First-principles data

compound & case & theory & remark & result \\
\hline
MoF6 on CH3-precovered Mo(110) (5.3 CH3/nm²) & slab cell with a surface area of 1.12 nm² & optB88-vdW//rev-vdW-DF2 & the same calculation in rev-vdW-DF2 missed its lab check on clean surfaces & ΔE_ads (negative for stable adsorption) -2.94 eV \\
SO2 adsorbed on Si(111), with one H on each top Si atom & coverage 0.87 per nm², intact & HSE06-D3//r²SCAN+rVV10 & not checked against measurements & binding energy to the surface (negative if bound) -0.23 eV \\
AlCl3 on the α-cristobalite SiO2(101) facet with 4.9 Si–H bonds per nm² & associative (non-dissociative) adsorption at 0.61 nm⁻² & RPBE-D3//r²SCAN+rVV10 & not checked against measurements; counts from the monomer, though the vapour can be largely dimers & binding energy to the surface (negative if bound) -0.79 eV \\
3-hexyne adsorbed on bare RuO2(110) & associative (non-dissociative) adsorption at 0.85 nm⁻² & rev-vdW-DF2 & the same calculation in r2SCAN+rVV10 missed its lab check & binding energy to the surface (negative if bound) -2.58 eV \\
EtSH/GaAs(110) (clean surface) & associative (non-dissociative) adsorption at 0.74 nm⁻² & rev-vdW-DF2//r²SCAN+rVV10 & the same calculation in r2SCAN+rVV10 missed its lab check & binding energy to the surface (negative if bound) -0.90 eV \\
MoO2Cl2 adsorbed on Si0.5Ge0.5(100), with OH on each dimer's Si and H on its Ge, on alternate sides of the row & coverage 0.82 per nm², intact & rev-vdW-DF2//r²SCAN+rVV10 & not checked against measurements; one random arrangement of the alloy; at best metastable, as a reacted form is lower in r2SCAN+rVV10 & binding energy to the surface (negative if bound) -0.80 eV \\
hexafluorobutadiene adsorbed on Ge(100)-(2×1), with one H on each dimer atom & associative (non-dissociative) adsorption at 0.78 nm⁻² & ωB97M-V//r²SCAN+rVV10 & not checked against measurements; at best metastable, as a reacted form is lower in r2SCAN+rVV10 & binding energy to the surface (negative if bound) -0.39 eV \\
BF3(ads) on TiN(111) with oxygen termination (1 ML, next nitrogen sites) and an H:O ratio of 1:3 in the terminating layer, H being bound to O & associative (non-dissociative) adsorption at 1.08 nm⁻² & rev-vdW-DF2 & not checked against measurements; an idealized termination & binding energy to the surface (negative if bound) -1.28 eV \\
TiBr4 adsorbed on bare anatase TiO2(101) & coverage 0.86 per nm², intact & RPBE-D3//r²SCAN+rVV10 & not checked against measurements & binding energy to the surface (negative if bound) -0.92 eV \\
NH3 on clean monoclinic HfO2(001) & associative (non-dissociative) adsorption at 0.95 nm⁻² & rev-vdW-DF2//r²SCAN+rVV10 & the surface is metastable, as it has a lower form & binding energy to the surface (negative if bound) -1.45 eV \\
Hf(OEt)4 adsorbed on bare Ru(0001) & associative (non-dissociative) adsorption at 0.63 nm⁻² & vdW-DF2 & the same calculation in r2SCAN+rVV10 missed its lab check; counts from the monomer, though the vapour can be largely dimers & binding energy to the surface (negative if bound) -1.80 eV \\
AlMe2Cl adsorbed on W(110), with half a layer of O in threefold hollows (2×1) & associative (non-dissociative) adsorption at 0.88 nm⁻² & vdW-DF2 & not checked against measurements; counts from the monomer, though the vapour can be largely dimers; at best metastable, as a reacted form is lower in r2SCAN+rVV10 & binding energy to the surface (negative if bound) -1.31 eV \\
Si(OEt)4 adsorbed on bare rutile SnO2(110) & associative (non-dissociative) adsorption at 0.78 nm⁻² & ωB97M-V//r²SCAN+rVV10 & not checked against measurements; depends on the slab's thickness; at best metastable, as a reacted form is lower in r2SCAN+rVV10 & binding energy to the surface (negative if bound) -2.99 eV \\
HCl adsorbed on Cu(100), with half a layer of Cl in fourfold hollows (c(2×2)) & associative (non-dissociative) adsorption at 0.99 nm⁻² & vdW-DF2 & not checked against measurements & binding energy to the surface (negative if bound) -0.18 eV \\
HfCl4 adsorbed on bare In0.5Ga0.5As(110) & coverage 0.69 per nm², intact & RPA@PBEsol//r²SCAN+rVV10 & not checked against measurements; the alloy is an ordered stand-in & binding energy to the surface (negative if bound) -1.12 eV \\
Al(N(CH3)2)3 adsorbed on Al/Ni-terminated NiAl(110) & - & optB88-vdW//rev-vdW-DF2 & the same calculation in rev-vdW-DF2 missed its lab check & ΔE_ads (negative for stable adsorption) -2.69 eV; energy of formation from Al(s), CH4(g), NH3(g) and H2(g) 1.94 eV \\
AlH(CH3)2 on Al-terminated RuAl(100) with 16.7 O atoms per nm² preadsorbed & slab cell with a surface area of 1.07 nm² & optB88-vdW//rev-vdW-DF2 & the same calculation in rev-vdW-DF2 missed its lab check on clean surfaces; the surface itself rearranges; an adsorbed state may be short-lived; it may split as it lands; the layer has a lower arrangement that the search missed & ΔE_ads (negative for stable adsorption) -2.19 eV; ΔE_ads relative to the clean surface (positive = weaker adsorption) -0.22 eV \\
MeSO3H adsorbed on bare monoclinic WO3(001) & coverage 0.92 per nm², intact & rev-vdW-DF2//r²SCAN+rVV10 & not checked against measurements & binding energy to the surface (negative if bound) -1.23 eV \\
EtOH adsorbed on bare α-MoO3(010) & coverage 0.77 per nm², intact & HSE06-D3//r²SCAN+rVV10 & - & binding energy to the surface (negative if bound) -0.32 eV \\
HexSH adsorbed on bare Cu2O(111) & associative (non-dissociative) adsorption at 0.81 nm⁻² & HSE06-D3//r²SCAN+rVV10 & not checked against measurements & binding energy to the surface (negative if bound) -2.34 eV \\
Co(Me-amd)2 adsorbed on Co/Si-terminated CoSi(100) & Me-amd: N,N'-dimethylacetamidinate & RPBE//rev-vdW-DF2 & the same calculation in rev-vdW-DF2 missed its lab check & ΔE_ads (negative for stable adsorption) -2.43 eV; energy of formation from Co(s), CH4(g), NH3(g) and H2(g) 9.82 eV \\
AlCl2I(ads) on Al3Sc(111) with Al/Sc termination & - & optB88-vdW//rev-vdW-DF2 & the same calculation in rev-vdW-DF2 missed its lab check; some starts fell apart, so it may be short-lived & ΔE_ads (negative for stable adsorption) -2.21 eV; energy of formation from Al(s), HCl(g), HI(g) and H2(g) -5.37 eV \\
SiH2F2(ads) on the mixed Mo–Si termination of tetragonal MoSi2(110) & - & RPBE//rev-vdW-DF2 & the same calculation in rev-vdW-DF2 missed its lab check & ΔE_ads (negative for stable adsorption) -0.56 eV; E_f [HF(g)/SiH4(g)/H2(g) reference] -2.78 eV \\
SiH3 adsorbed on a bare TiSi2 (C54) (001) slab & associative (non-dissociative) adsorption at 0.64 nm⁻² & RPBE & not checked against measurements; the thin slab distorts; the surface is metastable, as it has a lower form & binding energy to the surface (negative if bound) -2.25 eV \\